{"formula": "CoSr₃O₃I₂", "sg": "P6̄m2", "xc": "r2SCAN+U", "remark": "the magnetic order is undecided", "net spin moment [Bohr magnetons per atom]": 0.3}
{"formula": "Fe₂KSbO₅", "sg": "P2/c", "xc": "r2SCAN+U", "net spin moment [Bohr magnetons per atom]": 0.0}
{"formula": "YCr3B4S12", "sg": "R32", "xc": "PBE", "net spin moment [Bohr magnetons per atom]": 0.0}
{"formula": "Mn₂KO₄", "sg": "P1̄", "xc": "r2SCAN+U", "net spin moment [Bohr magnetons per atom]": 0.0}
{"formula": "Rh3Tl2Pb", "sg": "P6/mmm", "xc": "r2SCAN", "net spin moment [Bohr magnetons per atom]": 0.0}
{"formula": "NiMnP", "sg": "Pnma", "xc": "PBE", "net spin moment [Bohr magnetons per atom]": 0.7}
{"formula": "VBiO₄", "sg": "Cmcm", "xc": "PBE", "net spin moment [Bohr magnetons per atom]": 0.0}
{"formula": "Sn₂LaLi", "sg": "Cmcm", "xc": "PBE", "net spin moment [Bohr magnetons per atom]": 0.0}
{"formula": "Cd₂LaKS₄", "sg": "R3̄m", "xc": "r2SCAN+rVV10", "net spin moment [Bohr magnetons per atom]": 0.0}
{"formula": "Ni₆B₂P", "sg": "P6̄2m", "xc": "r2SCAN", "net spin moment [Bohr magnetons per atom]": 0.0}
{"formula": "PdScY", "sg": "Pnma", "xc": "r2SCAN", "net spin moment [Bohr magnetons per atom]": 0.0}
{"formula": "DyCuOSe", "sg": "P4/nmm", "xc": "r2SCANh", "remark": "4f moments left out", "net spin moment [Bohr magnetons per atom]": 0.0}
{"formula": "NiK₂O₂", "sg": "I4/mmm", "xc": "r2SCAN", "net spin moment [Bohr magnetons per atom]": 0.0}
{"formula": "Re2Ni2Ir", "sg": "Cmcm", "xc": "r2SCAN", "net spin moment [Bohr magnetons per atom]": 0.0}
{"formula": "MoSi2-type PdTi₂", "sg": "I4/mmm", "xc": "PBE", "net spin moment [Bohr magnetons per atom]": 0.0}
{"formula": "CdAuF7", "sg": "P-1", "xc": "r2SCAN", "net spin moment [Bohr magnetons per atom]": 0.0}